Computed values

DFT-LDA predicts that In2P2S2Te5Se (P1) (remark: doubtful: it includes the strain energy of another functional's geometry) has an alloy formation enthalpy from the P1 parent compounds InPSSe3 and InPSTe3 of 8.584 meV atom⁻¹.